DFT results

r2SCAN meta-GGA run on non-crystalline WSi₂, without spin, neighbours within 0.45 Å of the summed covalent radii (remark: a learned potential made the glass) finished: mean Si-Si distance = 2.51 Å, mean Si-W distance = 2.62 Å, mean W-W distance = 3.16 Å